We ran PBE on In2GaAlO4 (No. 162) (-1% biaxial strain in the (0001) plane) and found that its cell parameter a is 5.122 Å, its lattice parameter c is 13.17 Å, its calculated density is 6.497 g/cm3, its average distance from each atom to its closest neighbor is 2.039 Å, its min. In–1NN distance is 2.289 Å and its largest In–ligand distance in the first coordination shell is 2.292 Å.

When Hf2Zr3CN4 (No. 166) is calculated with r2SCAN, the cell parameter a is 3.241 Å, the lattice parameter c is 39.68 Å, the calculated density is 9.641 g/cm3, the average distance from each atom to its closest neighbor is 2.285 Å, the min. N–1NN distance is 2.282 Å and the largest N–ligand distance in the first coordination shell is 2.306 Å.

When Co7Zn5B3 (Pmma) is calculated with PBE, the cell parameter a is 10.63 Å, the unit-cell parameter b is 2.691 Å and the lattice parameter c is 10.96 Å.

When K5AgS3 (No. 189) (+3% biaxial strain in the (0001) plane, other dimensions held) is calculated with LDA, the calculated minimum vertical band gap is 1.153 eV.

When WMoGe2Si2 (No. 99) (+1% uniaxial strain along [110], other dimensions held) is calculated with PBE, the D(E) averaged from about 0.2 eV below to about 0.2 eV above EF is 0.157 states/eV per atom, the strain energy per atom is 1.762 meV per atom and the uniaxial stress σ (positive in tension) is 3.962 GPa.

When Pb2HfSnO6 (No. 99) (P4mm order with 67% unlike pairs) is calculated with r2SCAN, the calculated density is 9.622 g/cm3 and the average distance from each atom to its closest neighbor is 2.143 Å.

When W3MoSe8 (No. 187) (+3% uniaxial strain along [11-20]) is calculated with GFN1-xTB (tight binding), the directionally averaged hole effective mass (harmonic mean) is 0.762 m_e, the strain energy per atom is 7.954 meV per atom and the uniaxial stress σ (positive in tension) is 4.293 GPa.

When a 2D sheet of CdF2 is calculated with r2SCAN, the mean 2D Young's modulus is 41.20 N/m.

We ran PBEsol on Mg14AlGa (No. 38) (+4.5% shear strain between [100] and [001]) (remark: doubtful) and found that its strain energy per atom is 1.675 meV per atom.

We ran HSE06@PBE on a 2D sheet of HfZrSe4 and found that its valence band maximum below the vacuum level is 6.07 eV.

We ran PBE+D3 on AgCuCl2 (No. 115) (remark: doubtful: it relaxed to a cell whose proportions differ from the given one's by over 8%) and found that its volume is 19.8 Å^3/atom.

When Sn3GeO8 (I-42m) (+2.4% biaxial strain in the (001) plane) is calculated with PET-MAD-S 1.6 (machine-learned potential), the strain energy per atom is 16.98 meV per atom and the average in-plane stress (tensile positive) is 10.07 GPa.